PET-OMAD-S+D3(BJ) (machine-learned potential) run on trigonal MgCd5S6 (P3m1, trigonal) (remark: without LO-TO splitting) finished: highest-frequency Γ mode without LO–TO splitting = 375 1/cm
GGA-PBEsol run on InGaSb2 (P3m1), at 3 GPa (remark: without LO-TO splitting) finished: highest-frequency Γ mode without LO–TO splitting = 221 1/cm
GGA-PBE run on orthorhombic K2Au2GeSe4 (Fddd, orthorhombic), on the lattice of K2Ag2GeSe4 (remark: without LO-TO splitting) finished: highest-frequency Γ mode without LO–TO splitting = 267 1/cm
LDA run on antimony (Sb), isolated sheet (remark: without LO-TO splitting) finished: highest-frequency Γ mode without LO–TO splitting = 209 1/cm
r²SCAN run on orthorhombic ordered Ge0.375Si0.625 (Amm2, orthorhombic) (remark: without LO-TO splitting) finished: highest-frequency Γ mode without LO–TO splitting = 485 1/cm
GGA-PBEsol run on orthorhombic KAgO2 (Cmcm, orthorhombic) (remark: without LO-TO splitting) finished: highest-frequency Γ mode without LO–TO splitting = 591 1/cm
r²SCAN run on tetragonal CuZr2 (remark: without LO-TO splitting) finished: highest-frequency Γ mode without LO–TO splitting = 219 1/cm
SevenNet-0 (machine-learned potential) run on rhombohedral ScBiAlInO6 (R3, rhombohedral) (remark: without LO-TO splitting) finished: highest-frequency Γ mode without LO–TO splitting = 599 1/cm